First-principles data

| crystal | space group | system | theory | remark | result |
|---|---|---|---|---|---|
| Ge1 Pd1 Pt1 Si1 | Pm, #6 | - | PET-OMAD-S (machine-learned potential) | - | volume 15 Å³/atom |
| Bi1 Ca1 La1 | I4/mmm, #139 | - | SevenNet-0 (machine-learned potential) | without LO-TO splitting | highest zone-center phonon 129 cm-1 |
| ordered Hf0.25Zr0.75O2 | Amm2, #38 | +0.75% equibiaxial strain in (001) | DFT-LDA | doubtful: it includes the strain energy of another functional's geometry | energy relative to the unstrained cell 13.89 meV/atom |
| Ta5NbC6 | Pmmm | +1.5% biaxial strain in the (001) plane | GGA-PBEsol | - | lattice constant a 3.186 Å; lattice constant b 4.509 Å; lattice constant c 9.336 Å; density 13.24 g/cm³; mean distance to the nearest neighbour 2.223 Å; shortest distance from Ta to its first shell of neighbours 2.218 Å |
| Bi1 Sb3 Se1 Te5 | Cm, #8 | - | PBE+D3(BJ) | - | shortest distance from Sb to its first shell of neighbours 2.818 Å; longest distance from Sb to its first shell of neighbours 3.210 Å |
| Al1 Ga2 P2 Sb1 | I-4m2, #119 | - | GGA-PBE | - | electron effective mass 0.08 m_e |
| C1 Ge2 Pb3 | I-4m2, #119 | - | GGA-PBEsol | - | volume 27 Å³/atom |
| NdMn2Ge9 | C2/c | - | GGA-PBE | - | lattice constant a 6.434 Å; lattice constant b 22.88 Å; lattice constant c 6.370 Å; β of the conventional cell 90.30 ° |